Simulation summary

amorphous In-Ga-Zn oxide (In:Ga:Zn = 3:1:2), O atom (neighbours Ga at 1.90 Å (which has 4 O), Zn at 1.98 Å (4 O), In at 2.13 Å (5 O); 1.72 Å from the defect) at an O vacancy (charge +2; the missing O was bonded to 3 In and 1 Ga; nearest metals Ga at 2.2 Å, In at 2.3 Å, In at 2.4 Å, In at 2.5 Å and Zn at 3.2 Å)
functional: r2SCAN with a full core hole
remark: such values missed their lab check; a learned potential made the glass
O K-edge onset energy relative to that of the same atom in the defect-free cell: -0.10 eV
shift of the intensity-weighted mean energy of the O K-edge absorption vs. the same atom with the defect absent: -0.90 eV

amorphous ternary oxide containing gallium and zinc in a mole ratio of 1 to 5, O atom (neighbours Zn at 1.89 Å (which has 4 O), Ga at 1.90 Å (5 O), Zn at 1.94 Å (4 O); 3.5 Å from the defect) at an O vacancy (charge 0; the missing O was bonded to 1 Ga and 3 Zn; nearest metals Zn at 1.6 Å, Ga at 1.6 Å, Zn at 2.4 Å, Zn at 2.4 Å and Ga at 3.2 Å)
functional: r2SCAN with a full core hole
remark: such values missed their lab check; a learned potential made the glass
O K-edge onset energy relative to that of the same atom in the defect-free cell: -0.32 eV
shift of the intensity-weighted mean energy of the O K-edge absorption vs. the same atom with the defect absent: 0.29 eV

amorphous InGaZnO4 of low density (5.53 g/cm³), O atom (neighbours Ga at 1.91 Å (which has 4 O), Zn at 1.98 Å (4 O), Zn at 2.12 Å (4 O), Zn at 2.13 Å (5 O); 2.46 Å from the defect) at an O vacancy (charge +2; the missing O was bonded to 1 In, 1 Ga and 2 Zn; nearest metals Zn at 1.5 Å, Ga at 2.3 Å, In at 2.4 Å, Ga at 3.2 Å and Zn at 3.3 Å)
functional: LAK with a full core hole on r2SCAN geometries
remark: such values missed their lab check; a learned potential made the glass
O K-edge onset energy relative to that of the same atom in the defect-free cell: -0.22 eV
shift of the intensity-weighted mean energy of the O K-edge absorption vs. the same atom with the defect absent: -0.63 eV

amorphous ternary oxide containing indium and gallium in a mole ratio of 1 to 5, O atom (neighbours Ga at 1.91 Å (which has 5 O), In at 2.12 Å (6 O), In at 2.13 Å (5 O); 2.78 Å from the defect) at an O vacancy (charge 0; the missing O was bonded to 1 In and 2 Ga; nearest metals In at 1.5 Å, Ga at 1.8 Å, Ga at 2.5 Å, Ga at 3.4 Å and Ga at 3.7 Å)
functional: r2SCAN with half a core hole
remark: such values missed their lab check; a learned potential made the glass
O K-edge onset energy relative to that of the same atom in the defect-free cell: -0.64 eV
shift of the intensity-weighted mean energy of the O K-edge absorption vs. the same atom with the defect absent: 0.19 eV

In2O3 in the amorphous state, O atom (neighbours In at 2.01 Å (which has 5 O), In at 2.08 Å (5 O), In at 2.09 Å (5 O); 2.44 Å from the defect) at an O vacancy (charge +2; the missing O was bonded to 3 In; nearest metals In at 2.1 Å, In at 2.2 Å, In at 2.4 Å, In at 2.8 Å and In at 3.3 Å)
functional: r2SCAN with half a core hole
remark: such values missed their lab check; a learned potential made the glass
O K-edge onset energy relative to that of the same atom in the defect-free cell: 0.06 eV
shift of the intensity-weighted mean energy of the O K-edge absorption vs. the same atom with the defect absent: -0.16 eV

amorphous In-Ga-Zn oxide (In:Ga:Zn = 1:4:1), O atom (neighbours In at 2.08 Å (which has 5 O), In at 2.12 Å (5 O), In at 2.12 Å (6 O); 2.32 Å from the defect) at an O vacancy (charge +2; the missing O was bonded to 3 In and 1 Ga; nearest metals In at 2.4 Å, In at 2.5 Å, In at 2.5 Å, Ga at 2.5 Å and Ga at 3.2 Å)
functional: r2SCAN with half a core hole
remark: such values missed their lab check; a learned potential made the glass; includes a lasting rearrangement of the glass
O K-edge onset energy relative to that of the same atom in the defect-free cell: -0.67 eV
shift of the intensity-weighted mean energy of the O K-edge absorption vs. the same atom with the defect absent: -0.44 eV

amorphous ternary oxide containing gallium and zinc in a mole ratio of 1 to 2, O atom (neighbours Ga at 1.86 Å (which has 4 O), Ga at 1.91 Å (3 O), Zn at 1.99 Å (4 O); 2.02 Å from the defect) at an O vacancy (charge 0; the missing O was bonded to 1 Ga and 3 Zn; nearest metals Ga at 1.4 Å, Zn at 2.0 Å, Zn at 2.4 Å, Zn at 2.5 Å and Ga at 3.4 Å)
functional: r2SCAN with half a core hole
remark: such values missed their lab check; a learned potential made the glass; includes a lasting rearrangement of the glass
O K-edge onset energy relative to that of the same atom in the defect-free cell: -0.68 eV
shift of the intensity-weighted mean energy of the O K-edge absorption vs. the same atom with the defect absent: -0.39 eV

amorphous In-Ga-Zn oxide (In:Ga:Zn = 1:2:1), O atom (neighbours Zn at 1.94 Å (which has 4 O), Ga at 1.99 Å (4 O), In at 2.10 Å (4 O), Zn at 2.11 Å (5 O); 2.41 Å from the defect) at an O vacancy (charge +2; the missing O was bonded to 1 In, 1 Ga and 1 Zn; nearest metals Zn at 2.5 Å, In at 2.8 Å, Ga at 2.9 Å, Ga at 3.2 Å and Zn at 3.3 Å)
functional: LAK with a full core hole on r2SCAN geometries
remark: such values missed their lab check; a learned potential made the glass
O K-edge onset energy relative to that of the same atom in the defect-free cell: -0.27 eV
shift of the intensity-weighted mean energy of the O K-edge absorption vs. the same atom with the defect absent: -0.19 eV

amorphous ternary oxide containing indium and gallium in a mole ratio of 1 to 1, O atom (of a hydroxyl; neighbours Ga at 1.92 Å (which has 4 O), Ga at 1.98 Å (4 O); H at 0.977 Å; 0.98 Å from the defect) at interstitial H (charge +1; as a hydroxyl; nearest metals Ga at 2.4 Å, Ga at 2.5 Å, Ga at 2.5 Å, Ga at 2.6 Å and In at 3.2 Å)
functional: r2SCAN with a full core hole
remark: such values missed their lab check; a learned potential made the glass
O K-edge onset energy relative to that of the same atom in the defect-free cell: 1.61 eV
shift of the intensity-weighted mean energy of the O K-edge absorption vs. the same atom with the defect absent: 0.91 eV

amorphous ternary oxide containing indium and gallium in a mole ratio of 1 to 2, O atom (of a hydroxyl; neighbours Ga at 1.85 Å (which has 4 O), In at 2.15 Å (6 O); H at 0.974 Å; 0.97 Å from the defect) at interstitial H (charge +1; as a hydroxyl; nearest metals Ga at 2.4 Å, In at 2.6 Å, In at 2.7 Å, In at 3.0 Å and Ga at 3.1 Å)
functional: r2SCAN with a full core hole
remark: such values missed their lab check; a learned potential made the glass
O K-edge onset energy relative to that of the same atom in the defect-free cell: 2.15 eV
shift of the intensity-weighted mean energy of the O K-edge absorption vs. the same atom with the defect absent: 1.15 eV

amorphous ternary oxide containing indium and zinc in a mole ratio of 1 to 3, O atom (neighbours Zn at 1.94 Å (which has 3 O), Zn at 2.01 Å (4 O), Zn at 2.02 Å (4 O), Zn at 2.15 Å (4 O); 1.52 Å from the defect) at an O vacancy (charge +2; the missing O was bonded to 4 Zn; nearest metals Zn at 1.8 Å, Zn at 1.9 Å, Zn at 2.0 Å, Zn at 2.1 Å and Zn at 3.0 Å)
functional: r2SCAN with a full core hole
remark: such values missed their lab check; a learned potential made the glass
O K-edge onset energy relative to that of the same atom in the defect-free cell: -0.14 eV
shift of the intensity-weighted mean energy of the O K-edge absorption vs. the same atom with the defect absent: -0.31 eV

amorphous Ga-Zn oxide (Ga:Zn = 5:1), O atom (neighbours Ga at 1.80 Å (which has 4 O), Ga at 1.86 Å (6 O), Ga at 2.33 Å (5 O); 3.69 Å from the defect) at an O vacancy (charge 0; the missing O was bonded to 3 Ga; nearest metals Ga at 1.3 Å, Ga at 1.4 Å, Ga at 3.0 Å, Ga at 3.2 Å and Ga at 3.5 Å)
functional: LAK with a full core hole on r2SCAN geometries
remark: such values missed their lab check; a learned potential made the glass; includes a lasting rearrangement of the glass
O K-edge onset energy relative to that of the same atom in the defect-free cell: -0.39 eV
shift of the intensity-weighted mean energy of the O K-edge absorption vs. the same atom with the defect absent: -0.02 eV

amorphous In-Ga-Zn-O (In:Ga:Zn = 4:2:3), O atom (neighbours Ga at 2.04 Å (which has 5 O), Zn at 2.06 Å (4 O), In at 2.11 Å (4 O), In at 2.26 Å (6 O); 2.77 Å from the defect) at an O vacancy (charge +2; the missing O was bonded to 1 In, 1 Ga and 1 Zn; nearest metals In at 2.3 Å, Zn at 2.7 Å, Zn at 2.7 Å, Ga at 3.2 Å and Ga at 3.4 Å)
functional: r2SCAN with a full core hole
remark: such values missed their lab check; a learned potential made the glass; includes a lasting rearrangement of the glass
O K-edge onset energy relative to that of the same atom in the defect-free cell: -1.20 eV
shift of the intensity-weighted mean energy of the O K-edge absorption vs. the same atom with the defect absent: -0.21 eV

amorphous In-Ga-Zn oxide (In:Ga:Zn = 2:3:1), O atom (neighbours Ga at 1.94 Å (which has 5 O), Ga at 1.95 Å (5 O), Ga at 2.15 Å (5 O), In at 2.18 Å (5 O); 2.49 Å from the defect) at an O vacancy (charge 0; the missing O was bonded to 1 In and 2 Ga; nearest metals Ga at 1.5 Å, Ga at 1.5 Å, In at 2.3 Å, Ga at 2.7 Å and Ga at 3.5 Å)
functional: r2SCAN with half a core hole
remark: such values missed their lab check; a learned potential made the glass
O K-edge onset energy relative to that of the same atom in the defect-free cell: -0.68 eV
shift of the intensity-weighted mean energy of the O K-edge absorption vs. the same atom with the defect absent: 0.17 eV

amorphous In-Ga-Zn-O (In:Ga:Zn = 2:1:3), O atom (of those within 4 Å) whose 1s level changes most at an O vacancy (charge +2)
functional: r2SCAN with a full core hole
remark: such values missed their lab check; a learned potential made the glass; some sites include a lasting rearrangement of the glass
avg. O K-edge XAS ΔE_onset (3 sites bonded to 3 In + 1 Zn, ref. same atom without defect): -0.25 eV
edge-onset shift of the O K-edge X-ray absorption, same atom with versus without the defect, mean over 5 sites bonded to 1 In, 1 Ga and 2 Zn: -0.20 eV
avg. O K-edge XAS ΔE_onset (7 sites bonded to 1 In + 3 Zn, ref. same atom without defect): -0.18 eV
⟨ΔE_centroid⟩ (O K-edge XAS, same atom with defect minus without, mean over 30 sites): -0.06 eV
shift in the center of gravity of the O K-edge absorption spectrum relative to the same atom in the defect-free structure, lowest value among 30 sites: -0.59 eV
highest value over 30 sites of the oxygen K-edge X-ray absorption centroid shift, referenced to the same atom without the defect: 0.62 eV

amorphous In-Ga-Zn-O (In:Ga:Zn = 10:1:1), O atom (neighbours In at 2.07 Å (which has 5 O), In at 2.18 Å (6 O), In at 2.18 Å (6 O); 1.93 Å from the defect) at an O vacancy (charge +2; the missing O was bonded to 4 In; nearest metals In at 2.1 Å, In at 2.2 Å, In at 2.5 Å, In at 2.7 Å and In at 3.0 Å)
functional: r2SCAN with a full core hole
remark: such values missed their lab check; a learned potential made the glass; includes a lasting rearrangement of the glass
O K-edge onset energy relative to that of the same atom in the defect-free cell: -0.33 eV
shift of the intensity-weighted mean energy of the O K-edge absorption vs. the same atom with the defect absent: 0.01 eV

amorphous In-Ga oxide (In:Ga = 2:1), O atom (of a hydroxyl; neighbours In at 2.13 Å (which has 6 O), In at 2.29 Å (6 O), In at 2.31 Å (5 O); H at 0.989 Å; 0.99 Å from the defect) at interstitial H (charge +1; as a hydroxyl; nearest metals In at 2.3 Å, In at 2.6 Å, In at 2.7 Å, In at 2.7 Å and Ga at 3.0 Å)
functional: r2SCAN with half a core hole
remark: such values missed their lab check; a learned potential made the glass
O K-edge onset energy relative to that of the same atom in the defect-free cell: 1.56 eV
shift of the intensity-weighted mean energy of the O K-edge absorption vs. the same atom with the defect absent: 1.18 eV

amorphous In-Ga-Zn oxide (In:Ga:Zn = 4:1:1), O atom (of those within 4 Å) whose 1s level changes most at an O vacancy (charge +2)
functional: r2SCAN with a full core hole
remark: such values missed their lab check; a learned potential made the glass; some sites include a lasting rearrangement of the glass
O K-edge onset shift relative to the same atom without the defect, averaged over 31 sites: -0.22 eV
lowest value over 31 sites of the oxygen K-edge X-ray absorption onset shift, referenced to the same atom without the defect: -1.38 eV
highest value over 31 sites of the oxygen K-edge X-ray absorption onset shift, referenced to the same atom without the defect: 0.40 eV
1σ(ΔE_onset) for O K-edge absorption over 31 sites: 0.34 eV
avg. O K-edge XAS ΔE_onset (5 sites bonded to 2 In + 1 Ga, ref. same atom without defect): -0.21 eV
edge-onset shift of the O K-edge X-ray absorption, same atom with versus without the defect, mean over 4 sites bonded to 2 In, 1 Ga and 1 Zn: -0.24 eV

amorphous In-Ga-Zn-O (In:Ga:Zn = 1:3:6), O atom (of a hydroxyl; neighbours Ga at 1.93 Å (which has 4 O), Ga at 1.98 Å (4 O); H at 0.975 Å; 0.98 Å from the defect) at interstitial H (charge +1; as a hydroxyl; nearest metals Ga at 2.4 Å, Ga at 2.5 Å, Zn at 2.8 Å, In at 3.4 Å and Zn at 3.5 Å)
functional: r2SCAN with half a core hole
remark: such values missed their lab check; a learned potential made the glass
O K-edge onset energy relative to that of the same atom in the defect-free cell: 2.52 eV
shift of the intensity-weighted mean energy of the O K-edge absorption vs. the same atom with the defect absent: 1.59 eV

amorphous ternary oxide containing gallium and zinc in a mole ratio of 1 to 1, O atom (of a hydroxyl; neighbours Ga at 1.86 Å (which has 4 O), Zn at 1.97 Å (4 O); H at 0.986 Å; 0.99 Å from the defect) at interstitial H (charge +1; as a hydroxyl; nearest metals Ga at 2.4 Å, Zn at 2.4 Å, Ga at 2.7 Å, Ga at 2.7 Å and Zn at 2.9 Å)
functional: LAK with a full core hole on r2SCAN geometries
remark: such values missed their lab check; a learned potential made the glass; includes a lasting rearrangement of the glass
O K-edge onset energy relative to that of the same atom in the defect-free cell: 1.88 eV
shift of the intensity-weighted mean energy of the O K-edge absorption vs. the same atom with the defect absent: 0.98 eV

amorphous In-Ga-Zn oxide (In:Ga:Zn = 2:1:2), O atom (neighbours Ga at 1.85 Å (which has 4 O), Ga at 1.85 Å (4 O), In at 2.31 Å (5 O); 2.44 Å from the defect) at an O vacancy (charge 0; the missing O was bonded to 2 In and 2 Ga; nearest metals In at 1.9 Å, Ga at 2.1 Å, Ga at 2.2 Å, In at 2.4 Å and Zn at 2.9 Å)
functional: r2SCAN with a full core hole
remark: such values missed their lab check; a learned potential made the glass; it may ionize in a larger cell
O K-edge onset energy relative to that of the same atom in the defect-free cell: -0.14 eV
shift of the intensity-weighted mean energy of the O K-edge absorption vs. the same atom with the defect absent: -0.08 eV

amorphous ternary oxide containing indium and gallium in a mole ratio of 3 to 1, O atom (neighbours Ga at 1.87 Å (which has 4 O), Ga at 1.94 Å (3 O), In at 2.21 Å (6 O); 3.27 Å from the defect) at an O vacancy (charge 0; the missing O was bonded to 2 In and 2 Ga; nearest metals Ga at 1.5 Å, Ga at 1.7 Å, In at 2.5 Å, In at 2.7 Å and In at 3.6 Å)
functional: r2SCAN with half a core hole
remark: such values missed their lab check; a learned potential made the glass
O K-edge onset energy relative to that of the same atom in the defect-free cell: -0.32 eV
shift of the intensity-weighted mean energy of the O K-edge absorption vs. the same atom with the defect absent: 0.00 eV

amorphous In-Ga-Zn oxide (In:Ga:Zn = 3:1:1), O atom (neighbours In at 2.04 Å (which has 4 O), In at 2.12 Å (5 O), In at 2.15 Å (5 O); 2.58 Å from the defect) at an O vacancy (charge +2; the missing O was bonded to 3 In; nearest metals In at 2.4 Å, In at 2.5 Å, In at 3.0 Å, Zn at 3.1 Å and In at 3.2 Å)
functional: r2SCAN with a full core hole
remark: such values missed their lab check; a learned potential made the glass
O K-edge onset energy relative to that of the same atom in the defect-free cell: 0.16 eV
shift of the intensity-weighted mean energy of the O K-edge absorption vs. the same atom with the defect absent: -0.12 eV

amorphous ternary oxide containing indium and zinc in a mole ratio of 5 to 1, O atom (neighbours Zn at 1.90 Å (which has 4 O), In at 2.05 Å (5 O), In at 2.21 Å (4 O), In at 2.38 Å (6 O); 2.36 Å from the defect) at an O vacancy (charge 0; the missing O was bonded to 3 In; nearest metals In at 1.8 Å, In at 1.9 Å, In at 2.4 Å, Zn at 3.0 Å and In at 3.8 Å)
functional: r2SCAN with half a core hole
remark: such values missed their lab check; a learned potential made the glass
O K-edge onset energy relative to that of the same atom in the defect-free cell: -0.49 eV
shift of the intensity-weighted mean energy of the O K-edge absorption vs. the same atom with the defect absent: -0.49 eV